{"formula": "Nd5Ni6In11", "sg": "Cmmm", "xc": "r²SCAN", "theoretical density [g/cc]": 8.30, "energy relative to competing phases [meV per atom]": -4, "D(EF) [per eV per atom]": 0.36}
{"formula": "Ho4Te3S4", "sg": "C2/m", "xc": "r²SCAN+rVV10, for its lowest face", "remark": "4f levels left out", "surface formation energy per unit area [J m⁻²]": 0.53, "E_vac − E_VBM for this surface [eV]": 5.59}